DFT results

LiYSe2 (P-3m1) by LDA+SOC -> mean electron effective mass 0.53 m_e
Lu2PbCl2 (R-3m) by r2SCAN+D3(BJ) -> theoretical band gap 0.00 eV
Mg3Ir2RhIn3 (P-62m) by DFT (r2SCAN) -> density 9.565 g/cm³, mean distance to the nearest neighbour 2.733 Å, lattice constant a 7.595 Å, lattice constant c 3.144 Å, mean distance from the Rh site to its 11 nearest neighbours 2.791 Å
ordered Mg0.2Zn0.8S (R3m) by DFT (r2SCAN) -> volume 20.2 Å³/atom